## Si(111) fully capped with H on top Si sites, 7.8 nm⁻² of which have been exchanged for F, one impact of a neutral 50 eV Ar atom, impinging normally, impact parameters 1.72 Å (F, 1.6 Å above the top) and 1.72 Å (Si, at the top), slab 0 K, at the peak-force instant for the projectile
DFT (r2SCAN) results
remark: not checked against measurements; one trajectory, not a mean
potential energy U, with U = 0 for the slab at rest and the projectile infinitely far away: 24.59 eV

## amorphous SiO₂ slab bearing 1.4 free OH groups per square nanometer, one impact of a neutral 5 eV O atom, incidence along the surface normal, lateral distance 0.34 Å to the O atom 0.6 Å below the top and 1.46 Å to the Si atom 1.2 Å below the top, slab temperature 0 K, at peak projectile force
DFT (r2SCAN) results
remark: not checked against measurements; one trajectory, not a mean; a learned potential made the glass
potential energy U, with U = 0 for the slab at rest and the projectile infinitely far away: 1.83 eV

## hydroxylated α-Al₂O₃(0001) with 15.3 bridging OH per nm², one impact of a neutral 50 eV Ar atom, impinging normally, impact parameters 1.44 Å (H, 0.8 Å above the top) and 0.95 Å (O, at the top), slab 0 K, at the peak-force instant for the projectile
HSE06 on r2SCAN geometries results
remark: not checked against measurements; one trajectory, not a mean
potential energy U, with U = 0 for the slab at rest and the projectile infinitely far away: 12.52 eV

## Cu(111) with 9.1 nm⁻² of Cl added to the clean surface, one impact of a neutral 35 eV Ar atom, incident along the surface normal, on a trajectory passing 0.84 Å from the Cl atom 1.6 Å above the top and 0.17 Å from the Cu atom 0.4 Å below the top, substrate at 0 K, at the moment of maximum force on the projectile
r2SCAN+rVV10 on r2SCAN geometries results
remark: not checked against measurements; one trajectory, not a mean
potential energy U, with U = 0 for the slab at rest and the projectile infinitely far away: 12.83 eV

## clean MgO(100) surface, one impact of a neutral 50 eV Ar atom, incident along the normal, on a line that passes 1.09 Å from O at the top and 1.11 Å from Mg at the top, slab at 0 K, at the moment of the greatest force on the projectile
RPBE on r2SCAN geometries results
remark: not checked against measurements; one trajectory, not a mean
potential energy U, with U = 0 for the slab at rest and the projectile infinitely far away: 20.06 eV

## bare Mo(110), one impact of a neutral 75 eV Ar atom, incident along the normal, aimed at a point 0.1 Å from the highest Mo atom, on a line that passes 0.10 Å from Mo at the top and 1.47 Å from Mo 2.1 Å below the top, slab at 0 K, at the moment of the greatest force on the projectile
RPBE on r2SCAN geometries results
remark: not checked against measurements; one trajectory, not a mean
potential energy U, with U = 0 for the slab at rest and the projectile infinitely far away: 54.78 eV

## free monolayer of h-BN, one impact of a neutral 25 eV Kr atom, incident along the normal, on a line that passes 0.71 Å from B at the top and 0.73 Å from N at the top, slab at 0 K, at the moment of the greatest force on the projectile
PBEsol on r2SCAN geometries results
remark: not checked against measurements; one trajectory, not a mean
potential energy U, with U = 0 for the slab at rest and the projectile infinitely far away: 8.28 eV

## TiN(111), with a full layer of O in the places of the next N, one impact of a neutral 25 eV Ar atom, incident along the normal, on a line that passes 0.46 Å from O 0.9 Å above the top and 1.34 Å from Ti at the top, slab at 0 K, at the moment of the greatest force on the projectile
r2SCAN+rVV10 on r2SCAN geometries results
remark: not checked against measurements; one trajectory, not a mean
potential energy U, with U = 0 for the slab at rest and the projectile infinitely far away: 9.63 eV